When NdCoGe2 (space group Cmcm) is calculated with HISS, the D(E) averaged from about 0.2 eV below to about 0.2 eV above EF is 0.256 states/eV per atom, the near-EF spin polarization is 21.66 % and the highest spin moment of any atom is 3.019 μB.
When the Mg-Au-Sn compound Mg2AuSn (space group P4/mmm, no. 123) is calculated with HSE03+SOC (remark: doubtful), the D(E) averaged from about 0.2 eV below to about 0.2 eV above EF is 0.307 states/eV per atom.
When iridium manganese telluride (Ir2MnTe6) (space group C2/m, no. 12) is calculated with r2SCAN meta-GGA, the D(E) averaged from about 0.2 eV below to about 0.2 eV above EF is 0.372 states/eV per atom, the near-EF spin polarization is 9.48 % and the highest spin moment of any atom is 3.795 μB.
We ran GGA-PBEsol on the (110) surface of CaScAu4 (space group P4/mmm) (10.1 Å film) and found that its D(E) averaged from about 0.2 eV below to about 0.2 eV above EF is 0.565 states/eV per atom.
When the (11-20) surface of Ti-Rh-Zn compound TiRhZn (space group P-3m1, no. 164) (8.7 Å thick) is calculated with HSE06 hybrid DFT, the D(E) averaged from about 0.2 eV below to about 0.2 eV above EF is 0.463 states/eV per atom.
We ran HSE06 hybrid DFT on AlNbC2 (space group R-3m) and found that its D(E) averaged from about 0.2 eV below to about 0.2 eV above EF is 0.120 states/eV per atom.
We ran r2SCAN meta-GGA on a (001) film of VCuAl (about 8 Å thick, with Au for the outermost Cu) and found that its D(E) averaged from about 0.2 eV below to about 0.2 eV above EF is 0.664 states/eV per atom.
We ran GGA-PBEsol on the (010) surface of Ti-W-Cu-Al compound Ti2WCu4Al (space group P2_1/m, no. 11) (8.4 Å thick) and found that its D(E) averaged from about 0.2 eV below to about 0.2 eV above EF is 0.713 states/eV per atom.
When the Hf-V-Pt compound Hf2VPt (space group P4/mmm, no. 123) is calculated with PBEsol+SOC, the D(E) averaged from about 0.2 eV below to about 0.2 eV above EF is 1.050 states/eV per atom.
When the (110) surface of TiW3 (space group Fm-3m) (4.4 Å film) is calculated with HSE06 hybrid DFT, the D(E) averaged from about 0.2 eV below to about 0.2 eV above EF is 0.891 states/eV per atom.
When the (110) surface of CaMg4La5 (space group P4/mmm) (8.3 Å film) is calculated with HSE06 hybrid DFT (remark: doubtful), the D(E) averaged from about 0.2 eV below to about 0.2 eV above EF is 0.862 states/eV per atom.
We ran rVV10 on an isolated sheet of VSn3SSe7 (space group Cm, no. 8) (2L) and found that its D(E) averaged from about 0.2 eV below to about 0.2 eV above EF is 0.288 states/eV per atom, its near-EF spin polarization is 40.41 % and its highest spin moment of any atom is 0.736 μB.
When the La-Y-Pd-Cu compound LaYPdCu (space group F-43m, no. 216) is calculated with GGA-PBEsol, the D(E) averaged from about 0.2 eV below to about 0.2 eV above EF is 0.828 states/eV per atom, the Hill-averaged shear modulus GH is 22.40 GPa, the isotropic Young's modulus in the Voigt–Reuss–Hill (VRH) scheme is 61.32 GPa, the elastic stiffness constant C11 is 110.1 GPa, the elastic stiffness constant C12 is 61.71 GPa and the elastic stiffness constant C44 is 21.28 GPa.
When the (010) surface of CoNi (space group Pnma) (7.9 Å film) is calculated with AM05, the D(E) averaged from about 0.2 eV below to about 0.2 eV above EF is 1.189 states/eV per atom, the near-EF spin polarization is -75.07 % and the highest spin moment of any atom is 1.778 μB.
When the (10-10) surface of lanthanum platinum arsenide (La2PtAs2) (space group P6_3/mmc, no. 194) (7.5 Å thick) is calculated with r2SCAN+D3(BJ)-ATM+SOC, the D(E) averaged from about 0.2 eV below to about 0.2 eV above EF is 0.341 states/eV per atom.
We ran r2SCAN meta-GGA on the (110) surface of hafnium manganese nitride (Hf3MnN) (space group Cmcm, no. 63) (6.2 Å thick) (remark: doubtful) and found that its D(E) averaged from about 0.2 eV below to about 0.2 eV above EF is 0.575 states/eV per atom, its near-EF spin polarization is 4.71 % and its highest spin moment of any atom is 3.973 μB.
When the (100) surface of titanium antimonide (Ti3Sb) (space group I4/mcm, no. 140) (10.4 Å thick) is calculated with HSE06 hybrid DFT, the D(E) averaged from about 0.2 eV below to about 0.2 eV above EF is 0.917 states/eV per atom.
When the (101) surface of Ca-Mg-Cu compound CaMg2Cu4 (space group I4/mcm, no. 140) (11.1 Å thick) is calculated with GGA-PBEsol, the D(E) averaged from about 0.2 eV below to about 0.2 eV above EF is 0.415 states/eV per atom.
When the (001) surface of zirconium copper silicide (Zr2CuSi4) (space group Cmcm, no. 63) (3.7 Å thick) is calculated with GGA-PBEsol, the D(E) averaged from about 0.2 eV below to about 0.2 eV above EF is 0.562 states/eV per atom.
When the (11-20) surface of Co-Pt-Ni-Cu compound Co2PtNiCu4 (space group P3m1, no. 156) (6.4 Å thick) is calculated with optB88-vdW, the D(E) averaged from about 0.2 eV below to about 0.2 eV above EF is 1.025 states/eV per atom, the near-EF spin polarization is -53.92 % and the highest spin moment of any atom is 1.853 μB.
When a thin film exposing the (110) face of Sc-Ni compound ScNi (ca. 9 Å thick, outermost nickel exchanged for platinum) is calculated with vdW-DF-C09, the D(E) averaged from about 0.2 eV below to about 0.2 eV above EF is 0.642 states/eV per atom.
We ran r2SCAN+rVV10 on the (100) surface of titanium ruthenium cobalt silicide (Ti2RuCoSi2) (space group Pmn2_1, no. 31) (5.7 Å thick) and found that its D(E) averaged from about 0.2 eV below to about 0.2 eV above EF is 0.455 states/eV per atom.
We ran HSE06 hybrid DFT on the (11-20) surface of Ta3AsP2 (space group P-6m2, no. 187) (5.0 Å thick) and found that its D(E) averaged from about 0.2 eV below to about 0.2 eV above EF is 0.571 states/eV per atom.
When the (001) surface of Ag-Cu compound AgCu (space group Cmmm, no. 65) (9.6 Å thick) is calculated with GGA-PBEsol (remark: doubtful: the k-mesh, or the interpolation on it, may be too coarse), the D(E) averaged from about 0.2 eV below to about 0.2 eV above EF is 0.373 states/eV per atom.
When the (11-20) surface of Fe-Ir-Pd compound FeIr2Pd (space group R-3m, no. 166) (5.4 Å thick) is calculated with vdW-DF, the D(E) averaged from about 0.2 eV below to about 0.2 eV above EF is 1.239 states/eV per atom, the near-EF spin polarization is -3.24 % and the highest spin moment of any atom is 2.841 μB.
When the (11-20) surface of ruthenium bismuth oxide (Ru2BiO6) (space group P-31m, no. 162) (10.4 Å thick) is calculated with mBEEF, the D(E) averaged from about 0.2 eV below to about 0.2 eV above EF is 0.716 states/eV per atom.
When strontium silver aluminum selenide (SrAg2AlSe4) (space group I222, no. 23) is calculated with SG4, the D(E) averaged from about 0.2 eV below to about 0.2 eV above EF is 0.334 states/eV per atom.
When the (110) surface of titanium molybdenum carbide (TiMoC) (space group I4_1md, no. 109) (4.5 Å thick) is calculated with r2SCAN+SOC, the D(E) averaged from about 0.2 eV below to about 0.2 eV above EF is 0.593 states/eV per atom.
We ran GGA-PBEsol on the (11-20) surface of Ag-Au-In compound Ag2AuIn (space group P3m1, no. 156) (7.5 Å thick) (remark: doubtful) and found that its D(E) averaged from about 0.2 eV below to about 0.2 eV above EF is 0.266 states/eV per atom.
We ran DFT-LDA on the (010) surface of CoPt3Ni3 (space group Imm2) (9.0 Å film) and found that its D(E) averaged from about 0.2 eV below to about 0.2 eV above EF is 1.488 states/eV per atom, its near-EF spin polarization is -55.55 % and its highest spin moment of any atom is 1.966 μB.
We ran HSE06 hybrid DFT on the (100) surface of HfTi2O (space group Cmmm) (4.6 Å film) and found that its D(E) averaged from about 0.2 eV below to about 0.2 eV above EF is 0.404 states/eV per atom.
We ran r2SCAN+SOC on the Pt-Ni compound Pt2Ni (space group I4/mmm, no. 139) and found that its D(E) averaged from about 0.2 eV below to about 0.2 eV above EF is 0.836 states/eV per atom, its highest spin moment of any atom is 1.002 μB and its largest magnitude of the atomic orbital moment μL is 0.078 μB.